{"compound": "Ba₂TiSnO₆", "space_group": "P4/mmm", "system": "-3% biaxial strain in the (001) plane", "method": "PBE", "energy relative to the unstrained cell [meV/atom]": 25.73, "mean in-plane stress, positive in tension [GPa]": -10.40}
{"compound": "LiAgSe", "space_group": "P4/nmm", "system": "+1% biaxial strain in the (001) plane", "method": "PBE+D3(BJ)", "energy relative to the unstrained cell [meV/atom]": 1.229, "mean in-plane stress, positive in tension [GPa]": 0.898}
{"compound": "MnCoNi₆", "space_group": "Pmm2", "system": "+1% uniaxial strain along [010]", "method": "MACE-MPA-0 (machine-learned potential)", "energy relative to the unstrained cell [meV/atom]": 0.802, "uniaxial stress, positive in tension [GPa]": 2.264}
{"compound": "Li₈HfO₆", "space_group": "R-3", "system": "+1.5% biaxial strain in the (0001) plane", "method": "MACE-MPA-0+D3(BJ) (machine-learned potential)", "energy relative to the unstrained cell [meV/atom]": 2.704, "mean in-plane stress, positive in tension [GPa]": 3.226}
{"compound": "AuCuSn₂", "space_group": "P3m1", "system": "+2% uniaxial strain along [0001], other dimensions held", "method": "PBEsol", "remark": "doubtful", "energy relative to the unstrained cell [meV/atom]": 4.169, "uniaxial stress, positive in tension [GPa]": 3.401}
{"compound": "MgZnSiO₄", "space_group": "C2/m", "system": "-3% uniaxial strain along [010]", "method": "r2SCAN", "energy relative to the unstrained cell [meV/atom]": 3.626, "uniaxial stress, positive in tension [GPa]": -3.882}
{"compound": "Al₂NP", "space_group": "P3m1", "system": "-2.25% biaxial strain in the (10-10) plane, other dimensions held", "method": "MACE-MPA-0 (machine-learned potential)", "energy relative to the unstrained cell [meV/atom]": 14.45, "mean in-plane stress, positive in tension [GPa]": -7.029}
{"compound": "L12 Pt3Ga", "space_group": "Pm-3m", "system": "+1.5% uniaxial strain along [111]", "method": "PET-OMat-S (machine-learned potential)", "energy relative to the unstrained cell [meV/atom]": 2.373, "uniaxial stress, positive in tension [GPa]": 3.256}
{"compound": "Fe₂PtPd₃Ni₂", "space_group": "Amm2", "system": "+2.4% uniaxial strain along [010]", "method": "PET-OMat-S (machine-learned potential)", "energy relative to the unstrained cell [meV/atom]": 3.311, "uniaxial stress, positive in tension [GPa]": 3.380}
{"compound": "GeSi₉", "space_group": "I-4m2", "system": "+1.6% uniaxial strain along [100]", "method": "Tersoff (force field)", "energy relative to the unstrained cell [meV/atom]": 2.266, "uniaxial stress, positive in tension [GPa]": 2.251}
{"compound": "ScAlO3 perovskite", "space_group": "Pnma", "system": "-1.2% biaxial strain in the (001) plane", "method": "PBE", "energy relative to the unstrained cell [meV/atom]": 3.859, "mean in-plane stress, positive in tension [GPa]": -5.129}
{"compound": "Cu₂InGaO₄", "space_group": "C2/m", "system": "-2% uniaxial strain along [001]", "method": "PET-OMAD-S (machine-learned potential)", "energy relative to the unstrained cell [meV/atom]": 2.429, "uniaxial stress, positive in tension [GPa]": -3.230}
{"compound": "SnGe2Si3N8", "space_group": "Pm", "system": "+2.4% biaxial strain in the (001) plane, other dimensions held", "method": "MACE-MPA-0 (machine-learned potential)", "energy relative to the unstrained cell [meV/atom]": 14.72, "mean in-plane stress, positive in tension [GPa]": 7.646}
{"compound": "InGa₃As₂Sb₂", "space_group": "P3m1", "system": "+1.6% biaxial strain in the (0001) plane", "method": "PW91", "energy relative to the unstrained cell [meV/atom]": 4.656, "mean in-plane stress, positive in tension [GPa]": 1.604}
{"compound": "YScTa₂O₈", "space_group": "P2", "system": "+1.6% biaxial strain in the (001) plane", "method": "PBEsol", "energy relative to the unstrained cell [meV/atom]": 4.504, "mean in-plane stress, positive in tension [GPa]": 3.971}
{"compound": "Ge₂Sb₄Se₃Te₅", "space_group": "R3m", "system": "+2.25% biaxial strain in the (0001) plane", "method": "rev-vdW-DF2", "energy relative to the unstrained cell [meV/atom]": 6.558, "mean in-plane stress, positive in tension [GPa]": 1.586}